Calculated properties

a parallel bilayer of SnSe2 on ZrSe2 in AbC CaB stacking (stacking listed bottom to top, anions in uppercase, layers strained to a common in-plane lattice constant) was studied in rev-vdW-DF2 (remark: not checked against measurements; sensitive to the choice of valence shells), where its bilayer energy minus that of the AbC AbC stacking sequence equals 89.97 meV per unit cell and its perpendicular distance between facing atomic planes of neighbouring layers equals 3.630 angstrom.